Calculated properties

Ge2BiSb3S8 (C222) by PBE => a-axis length 7.816 Å, lattice parameter b 10.93 Å, c-axis lattice parameter 7.820 Å, ρ 4.853 g/cm³, ⟨dNN⟩ 2.738 Å
monoclinic indium gallium aluminum nitride (InGaAlN3) (Cm) by SevenNet-0 (machine-learned potential) => enthalpy of formation -0.57 eV/atom
Ca3Co4Cd8 (I4/mmm) by PBE => average volume per atom 20.2 Å3/atom
VFeNiSi (I-4m2), at 4 GPa by PET-OMat-S (machine-learned potential) => average volume per atom 11.2 Å3/atom
TiReS2Se2, nanosheet by PBE => mean density of states in a window of roughly ±0.2 eV centred on EF 0.337 states/eV per atom
orthorhombic GeSiO4 (Cmmm) by PBEsol => direction-averaged optical dielectric constant 3.886, long-wavelength refractive index n∞ averaged over polarisation directions 1.971
monoclinic Sn5Ge5Si2 (Cm) by PBE+D3(BJ) => computed band gap Eg 0.00 eV
orthorhombic NbOTe (Cmmm) by r2SCAN => mean density of states in a window of roughly ±0.2 eV centred on EF 0.643 states/eV per atom